{"compound": "amorphous InGaZnO4 (cooled at 270 K/ps)", "system": "O atom (bonded to 1 In and 2 Ga; 3.21 Å from the defect) at an O vacancy holding one H (charge +1; as H on metal; the missing O was bonded to 2 In, 1 Ga and 1 Zn; nearest metals Ga at 1.8 Å, In at 2.2 Å, In at 2.3 Å, Zn at 2.4 Å and In at 3.6 Å)", "method": "HSE06 on r2SCAN geometries", "remark": "such values missed their lab check; a learned potential made the glass", "quadrupole coupling C_Q of ¹⁷O [MHz]": 4.83}
{"compound": "pristine (100) surface of TiN", "system": "reaction Mo(NMe2)4 → C8H23MoN4* + H* (by C-H scission, on the surface's metal atoms; Mo(NMe2)4 = tetrakis(dimethylamido)molybdenum) at a full inhibitor layer of bis(dimethylamino)dimethylsilane (bound by SiMe2(NMe2)2 → SiC4H12N* + C2H6N*; 1.1 per nm²), supercell area 1.78 nm², p_gas = 10 Pa", "method": "transition-state theory on optB88-vdW//r2SCAN+rVV10", "remark": "not checked against measurements; its electronic state is in doubt; other bonds change too; with estimated vibrations", "log10 of the reverse rate constant in s⁻¹ (250 °C)": 3.5}
{"compound": "bare Cu(111) versus amorphous SiO2 with 4.1 OH per nm²", "system": "initial uptake of tetrakis(dimethylamido)hafnium after the inhibitor 2,2,6,6-tetramethyl-3,5-heptanedione (enol) (100 Pa; a full layer wherever it stays), precursor at 10 Pa", "method": "transition-state theory on optB88-vdW//r2SCAN+rVV10 (no better than guessing on published processes)", "remark": "r2SCAN+rVV10 missed its lab check on sticking probabilities; first steps on ideal surfaces, not a film's selectivity; one patch of a glass that a learned potential made; the limits are for a further step that takes 1 s or no time; the slab has a lower form; this approach missed its lab check on selectivity; uptake on Cu(111) may be too high; uptake on SiO2 is rough", "lower limit of log10 of the uptake rate on Cu(111) over that on SiO2 (250 °C)": 2.1, "upper limit of log10 of the uptake rate on Cu(111) over that on SiO2 (250 °C)": 10.6}
{"compound": "AlMe3 adsorbed on bare wurtzite ZnO(10-10)", "system": "coverage 0.75 per nm², reacted: split into AlC2H6 (on O and Zn) and CH3 (on Zn), 1 Al-C bond opened", "method": "ωB97M-V//r2SCAN+rVV10", "remark": "not checked against measurements; counts from the monomer, though the vapour can be largely dimers; other products may be lower", "reactive adsorption energy from the gas (negative if exothermic) [eV]": -2.86}
{"compound": "diamond cubic Si", "space_group": "Fd-3m", "system": "Tc on Si's site, in its lowest form at each charge", "method": "r²SCAN", "isotropic principal value of the elastic dipole (positive if it expands the crystal) (charge -1, Fermi level at the valence band top) [eV]": -0.4}
{"compound": "an O vacancy near the interface of amorphous HfO2 on amorphous InGa3Zn2O8", "system": "5.8 Å into the amorphous HfO2 from interface 1, at a site bonded to 4 Hf, Fermi level at the VBM of amorphous InGa3Zn2O8, against O2 molecules", "method": "HISS", "remark": "one site in one model; not converged with the cell's size; a lower structure may be missing; not checked against measurements", "formation energy (charge +2) [eV]": -4.14}
{"compound": "tetragonal MoSi₂ (moly disilicide)", "space_group": "I4/mmm, No. 139", "system": "unsupported 1.17-nm-thick nanosheet with (001) faces, made, 9 atomic planes, both surfaces ending in Si 1.29 Å above the adjacent Mo plane as cut", "method": "r²SCAN", "density of states at the Fermi level [states/(eV atom)]": 0.160}
{"compound": "W solute atom at a CSL interface of Mo(110) and Ti(0001)", "system": "most stable site, one solute atom per 1.05 nm², matched at 15:14 surface cells, rotated by 0.4°, Ti strained by 1.4% and -0.6%", "method": "r²SCAN", "remark": "an idealized interface, with no sites tried inside the Ti; the partner has distorted; a lower, rearranged form isn't counted", "shortest W-Ti distance from the solute [Å]": 2.57, "shortest W-Mo distance from the solute [Å]": 2.66, "Hirshfeld magnetic moment of the W solute [μB]": 0.05, "Voronoi volume of the W solute [Å³]": 15.5}
{"compound": "one Zn atom on free-standing monolayer 1T-SnS2 with two S vacancies, one in each face and as close as they can be", "method": "HSE06+rVV10 on r2SCAN+rVV10 geometries", "remark": "the same calculation in r2SCAN+rVV10 missed its lab check", "binding energy (at its deepest site, against the free atom, positive if bound) [eV]": 1.01, "energy relative to the free atom (at the transition state for passing through) [eV]": -0.49, "energy relative to an adatom on the pristine sheet (at its deepest site) [eV]": 0.00, "energy relative to an adatom on the pristine sheet (at the transition state for passing through) [eV]": 0.52}
{"compound": "rock salt columbium carbide", "space_group": "Fm3̄m, No. 225", "system": "single-crystalline, (111) top surface, in-plane current with I ⟂ [101̄], specularity parameter p = 0 at all surfaces", "method": "r2SCAN + a Boltzmann size-effect model", "remark": "not checked against measurements; its bulk resistivity comes from a calculation that missed its lab check", "square-wire resistivity at 295 K (5 nm wide) [μΩ cm]": 38.9, "square-wire resistivity at 295 K (10 nm wide) [μΩ cm]": 31.2, "square-wire resistivity at 295 K (20 nm wide) [μΩ cm]": 27.7}
{"compound": "Ta((CH3)3CN)(N(CH3)2)3(NH2) adsorbed on N-terminated ε-TaN(10-11)", "method": "rev-vdW-DF2", "shortest bond from adsorbate Ta to surface N [Å]": 2.27, "shortest bond from adsorbate Ta to surface Ta [Å]": 3.14, "shortest bond from adsorbate N to surface Ta [Å]": 2.24, "shortest bond from adsorbate H to surface Ta [Å]": 2.26, "C-C bond length within the adsorbate [Å]": 1.54, "longest Ta-N bond length within the adsorbate [Å]": 2.55}
{"compound": "interstitial H in amorphous In-Ga-Zn oxide (In:Ga:Zn = 1:1:2)", "system": "162-atom sample no. 1", "method": "HSE06 (relaxed in HSE06) + transition-state theory with r2SCAN prefactors", "remark": "a learned potential made the glass; the activation energy is too high, to judge by measurements", "activation energy of the defect's diffusivity (charge +1, 100 to 400 °C) [eV]": 1.20, "log10 of the diffusivity's Arrhenius prefactor in cm²/s (charge +1, 100 to 400 °C)": -1.6}
{"compound": "Ge(100)-(2×1), with one H on each dimer atom", "system": "band of the umbrella of CH3 bonded to Si (3 modes per cell) at the reacting site after the step Ge-H* + SiMe3(NMe2) → Ge-SiMe3* + HNMe2, 1.3 nm² cell", "method": "PBEsol", "remark": "not checked against measurements; the product may have lower forms; rough, from few k-points", "infrared intensity (per cell, summed over both in-plane directions) [km/mol]": 52}
{"compound": "otherwise H-terminated 4H-SiC(0001̄) with bilayer steps", "system": "reaction SiH2Cl* + H* → SiH2* + HCl(g) (elimination from an adsorbed fragment; the group's Cl leaves with the other site's H, and its Si atom bonds to that site) at two neighbouring atoms of a step's edge (Si-SiH2Cl and Si-H), A = 2.62 nm² per surface cell", "method": "r2SCAN+rVV10", "zero-point correction to the activation barrier [eV]": -0.13, "zero-point correction to the reaction energy (to the separated products) [eV]": -0.10}
{"compound": "gaseous ReO3(NH2)⁻", "system": "doublet, anion of: amidotrioxorhenium", "method": "ωB97X-D3(BJ)", "Hirshfeld charge on the Re atom [e]": 0.57, "least positive Hirshfeld charge on one O atom [e]": -0.47, "most positive Hirshfeld charge on one O atom [e]": -0.45, "Hirshfeld charge on the amido ligand [e]": -0.19, "Hirshfeld spin population on the Re atom": 0.60, "lowest Hirshfeld spin population on one O atom": 0.02}
{"compound": "the reaction cyclo[C(C(CH)(CH3))CCHC(CH3)(O)CHCH]* + O* → cyclo[C(C(C)(CH3))CCHC(CH3)(O)CHCH]* + OH* on Ru(10-11)", "method": "rev-vdW-DF2", "remark": "this method missed its lab check", "activation barrier from the separately adsorbed reactants [eV]": 1.75}
{"compound": "initially bare Si0.5Ge0.5(100), with buckled dimers (p(2×2)), after adsorbing 3.3 HCl per nm²", "system": "removal of one surface atom as SiCl(g), surface area of 1.23 nm² per cell", "method": "HSE06//r2SCAN+rVV10", "remark": "not checked against measurements; an upper bound; one random arrangement of the alloy", "removal energy (at the easiest site found, with any ligands taken from the surface) [eV]": 5.53}
{"compound": "amorphous InGaZnO_x (In/Ga/Zn molar ratio 2/1/2)", "system": "Ga atom (bonded to 4 O; 3.73 Å from the defect) at an O vacancy holding one H (charge +1; as H on metal; the missing O was bonded to 1 In, 1 Ga and 2 Zn; nearest metals Zn at 2.0 Å, Zn at 2.0 Å, Ga at 2.2 Å, In at 2.9 Å and Zn at 3.1 Å)", "method": "r²SCAN", "remark": "not checked against measurements; a learned potential made the glass; includes a lasting rearrangement of the glass; without the cell's charged background, about 0.2 eV higher per unit of positive charge; with the core hole its sign may differ", "initial-state Ga 1s binding-energy shift (relative to its element's mean in the defect-free film) [eV]": 0.05, "initial-state Ga 1s binding-energy shift (relative to the same atom without the defect) [eV]": -0.07}
{"compound": "a-SiO₂ surface with OH coverage of 4.1 nm⁻²", "system": "etch step (*O)3Si(OH) + H3PO4(g) → (*O)2Si(OH)(OPO(OH)2) + *OH (H3PO4 breaking the Si-O back bond), four-coordinate Si site, Si-O = 1.59/1.62/1.64/1.65 Å in the initial state, 1.65 Å bond dissociates, 1.45 nm² periodic cell", "method": "r2SCAN+rVV10", "remark": "one patch of a glass that a learned potential made; one site of one small amorphous model; the surface is metastable, as it has a lower form", "change in the cell's outward dipole (with the products adsorbed, from the surface before the step) [e Å]": 0.64}
{"compound": "clean m-HfO₂(1̄11) surface with an adsorbed Ni_3 cluster", "system": "putative global minimum, unreacted with the surface", "method": "rev-vdW-DF2", "remark": "the same calculation in r2SCAN+rVV10 missed its lab check; the program warned about an electronic state", "binding energy per atom against free atoms (positive if bound) [eV]": 3.07}
{"compound": "metal–ferroelectric–metal stack (P4mm BaTiO₃ (001) film, RuAl (001) electrodes with Ru termination, short-circuited)", "system": "16 cation planes thick, ending in TiO2 below and BaO above, CsCl-type RuAl strained to fit the film, abrupt single-domain model, polarized toward the top interface", "method": "r2SCAN+rVV10", "remark": "not checked against measurements; the electrode is strained by up to 5.9%; carriers spilled into the film in r2SCAN+rVV10, so barriers and fields reflect a pinned band edge, not the interface", "out-of-plane electric field in the film (negative if it opposes the polarization) [MV/cm]": -2.5}
{"compound": "the gas-phase reaction GeH3(NMe2) → GeH2(NMe2) + H", "method": "a collision-limit estimate on PBE0-D3(BJ)", "remark": "not checked against measurements", "log10 of an upper bound on the high-pressure rate constant in s⁻¹ (200 °C)": -18.1, "log10 of an upper bound on the high-pressure rate constant in s⁻¹ (300 °C)": -12.0, "log10 of an upper bound on the high-pressure rate constant in s⁻¹ (400 °C)": -7.7}
{"compound": "bare Mo(110)", "system": "reaction [CH2O]* + Mo(NtBu)2(NMe2)2 → NMe2* + [CH2O]Mo(NtBu)2(NMe2)* (Mo(NtBu)2(NMe2)2 = bis(tert-butylimido)bis(dimethylamido)molybdenum) at a full inhibitor layer of trimethoxy(propyl)silane (bound by Si(nPr)(OMe)3 → SiC5H13O2* + CH2O* + ½ H2; 2.0 per nm²), less one molecule per cell,, 1.54 nm² cell", "method": "rev-vdW-DF2//r2SCAN+rVV10", "remark": "not checked against measurements", "transition-state energy (relative to the separated reactants) [eV]": 0.07, "activation barrier (from the adsorbed state) [eV]": 1.12, "reaction energy (from the separated reactants to the adsorbed products) [eV]": -0.88}
{"compound": "interstitial oxygen in amorphous indium gallium zinc oxide (In:Ga:Zn = 4:1:1)", "system": "site hosting a peroxo group at defect charge 0, one O neighboring Zn at 2.04 Å and In at 2.20 and 2.46 Å, its partner In at 2.10 and 2.35 Å, Fermi level at the bottom of the conduction band, with respect to 1/2 O₂", "method": "HSE06", "remark": "a learned potential made the glass; not checked against measurements, and a related check on crystals missed; a single hole may be bound too weakly; one site in one model", "formation energy (charge -1) [eV]": 0.77}